Computed values

With r²SCAN, we obtain for Sr2GdOsO6 in C2/m a maximum spin moment within an atomic sphere of 6.82 μ_B.
Calculations on YScCr2Si2C in Cm with r²SCAN yield a maximum spin moment within an atomic sphere of 1.75 μ_B.
Calculations on MnAl2 in P4/mmm with r²SCAN yield a maximum spin moment within an atomic sphere of 2.34 μ_B.
Calculations on VCoAl in Cmcm with r²SCAN yield a maximum spin moment within an atomic sphere of 0.62 μ_B.
Calculations on CsCu2F5 in P2_1/c with r2SCAN+U yield a maximum spin moment within an atomic sphere of 0.81 μ_B, a mean spin splitting ⟨ΔE_s⟩ of the filled bands (topmost 1 eV) of 0.013 eV, an average spin splitting within 1 eV above the conduction band minimum of 0.008 eV and a stabilization energy of the best altermagnetic state over the best competing magnetic state of 2.0 meV per magnetic atom.
With r²SCAN, we obtain for Ti2PtZn in I4/mmm a maximum spin moment within an atomic sphere of 0.67 μ_B.
With r2SCAN+rVV10, we obtain for AuZrF6 in P-1 a maximum spin moment within an atomic sphere of 0.62 μ_B.
Calculations on Li3Ni2PdO6 in C2/m with r2SCAN+U yield a maximum spin moment within an atomic sphere of 1.46 μ_B.
Calculations on LiMnSnS4 in Imma with r²SCAN yield a maximum spin moment within an atomic sphere of 3.68 μ_B, a mean spin splitting ⟨ΔE_s⟩ of the filled bands (topmost 1 eV) of 0.054 eV, an average spin splitting within 1 eV above the conduction band minimum of 0.053 eV and a stabilization energy of the best altermagnetic state over the best competing magnetic state of 12 meV per magnetic atom.
Calculations on SrCr2P2 in I4/mmm with r²SCAN yield a maximum spin moment within an atomic sphere of 2.73 μ_B.
With r2SCAN+U, we obtain for Cu3Ga2(SeO3)6 in P2_1/c a maximum spin moment within an atomic sphere of 0.72 μ_B, a mean spin splitting ⟨ΔE_s⟩ of the filled bands (topmost 1 eV) of 0.013 eV, an average spin splitting within 1 eV above the conduction band minimum of 0.003 eV and a stabilization energy of the best altermagnetic state over the best competing magnetic state of 0.0 meV per magnetic atom.
Calculations on NiAuF5 in C2/c with r2SCAN+U yield a maximum spin moment within an atomic sphere of 1.74 μ_B, a mean spin splitting ⟨ΔE_s⟩ of the filled bands (topmost 1 eV) of 0.029 eV, an average spin splitting within 1 eV above the conduction band minimum of 0.041 eV and a stabilization energy of the best altermagnetic state over the best competing magnetic state of 1.0 meV per magnetic atom.